{"compound": "BaBiS2F", "space_group": "P4/nmm", "system": "(100) surface, 4.2 Å film", "method": "PBEsol", "electron affinity [eV]": 4.35}
{"compound": "D03-ordered Fe3Al", "system": "Mn on the Al site, site fraction 1/8", "method": "PBEsol", "substitution energy [eV]": 1.04}
{"compound": "Pd6Ge2Sb", "space_group": "P-62m", "system": "(10-10) surface, 6.2 Å film", "method": "HSE03", "remark": "doubtful", "work function [eV]": 4.46}
{"compound": "tetragonal HgP2", "space_group": "P43212", "system": "(001) face, thickness t = 4.9 Å", "method": "HISS", "calculated smallest direct gap [eV]": 2.372}
{"compound": "tetragonal Ag3Cu", "space_group": "P4/nmm", "system": "Cd on the Ag site (site 3 of 3), site fraction 1/24", "method": "r2SCAN+SOC", "density of states within about 0.4 eV of the Fermi level [states/eV per atom]": 0.283}
{"compound": "trigonal Ca3Al4Sn2", "space_group": "P31m", "method": "r2SCAN+SOC", "density of states within about 0.4 eV of the Fermi level [states/eV per atom]": 0.313}
{"compound": "tetragonal Y2ScIn2", "space_group": "P4/mbm", "system": "(101) face, thickness t = 7.6 Å", "method": "PBEsol", "work function [eV]": 3.45}
{"compound": "hexagonal Mn4NiAuN2", "space_group": "P-6m2", "system": "Co on the Ni site, site fraction 1/4", "method": "PBEsol", "density of states within about 0.4 eV of the Fermi level [states/eV per atom]": 0.687, "spin polarisation near the Fermi level [%]": -21.18, "net spin moment of the cell [μB]": 41, "largest spin moment on one atom [μB]": 2.232}